Within r²SCAN, YLa$_{2}$O$_{3}$ in P$\bar{3}$m1, trigonal is found to have a nearest neighbours (Y–O) of 2.34 Å and a nearest neighbours (La–O) of 2.54 Å.
SrSbF$_{7}$ in P$\bar{1}$, triclinic was studied in r²SCAN, where its nearest neighbours (Sb–F) equals 1.87 Å and its nearest neighbours (Sr–F) equals 2.42 Å.